First-principles data

Task: estimate the DFT-HSE06 result for the In-Fe pair (In_Si–Feᵢ) in Si-I (charge 0, spin 3/2, about C2v symmetry, nucleus: In with 4 Si at 2.51 to 2.62 Å and 1 Fe at 2.74 Å, part of the defect, 2.74 Å from the atom with the most spin) (remark: the isotropic part lacks core polarization).
Answer: smallest-magnitude principal value of the ¹¹⁵In hyperfine tensor -13.2 MHz, A(¹¹⁵In) principal value (second largest in magnitude) -22.1 MHz and largest-magnitude principal value of the ¹¹⁵In hyperfine tensor 23.4 MHz

Task: estimate the DFT-HSE06 result for N replacing O in bixbyite In₂O₃ (Ia3̄) (charge +3, spin 1, about C1 symmetry, nucleus: In with 5 O at 2.09 to 2.19 Å, 3.43 Å from the atom with the most spin) (remark: the isotropic part lacks core polarization).
Answer: smallest-magnitude principal value of the ¹¹⁵In hyperfine tensor -2.80 MHz, A(¹¹⁵In) principal value (second largest in magnitude) -8.71 MHz and largest-magnitude principal value of the ¹¹⁵In hyperfine tensor -9.61 MHz

Q: What does DFT-HSE06 give for the Li-vacancy pair (Li_Zn–V_O) in InGaZnO₄ (P2/m) (Ga and Zn ordered in rows, charge 0, spin 1/2, on the O site with 3 In and 1 Zn at a mean 2.12 Å, about Cs symmetry, nucleus: In with 5 O at 2.13 to 2.21 Å, 3.38 Å from the atom with the most spin, mean of 2 alike) (remark: this charge is never the stable one; the isotropic part lacks core polarization)?
A: The smallest-magnitude principal value of the ¹¹⁵In hyperfine tensor is 946 MHz, the A(¹¹⁵In) principal value (second largest in magnitude) is 948 MHz and the largest-magnitude principal value of the ¹¹⁵In hyperfine tensor is 1032 MHz.

Q: What does DFT-HSE06 give for an In-site vacancy in zinc blende InP (F4̄3m) (charge -2, spin 1/2, about C3v symmetry, nucleus: In with 4 P at 2.51 to 2.59 Å, 4.9 Å from the atom with the most spin, mean of 6 alike) (remark: the isotropic part lacks core polarization)?
A: The smallest-magnitude principal value of the ¹¹⁵In hyperfine tensor is -7.11 MHz, the A(¹¹⁵In) principal value (second largest in magnitude) is -7.52 MHz and the largest-magnitude principal value of the ¹¹⁵In hyperfine tensor is -7.89 MHz.

Q: What does DFT-HSE06 give for In on Zn's site next to a vacancy of Zn in wurtzite ZnO (P63mc) (charge +1, spin 1, about Cs symmetry, nucleus: In with 4 O at 1.99 to 2.14 Å, part of the defect, 4.57 Å from the atom with the most spin) (remark: the isotropic part lacks core polarization)?
A: The smallest-magnitude principal value of the ¹¹⁵In hyperfine tensor is -5.35 MHz, the A(¹¹⁵In) principal value (second largest in magnitude) is -5.70 MHz and the largest-magnitude principal value of the ¹¹⁵In hyperfine tensor is -5.77 MHz.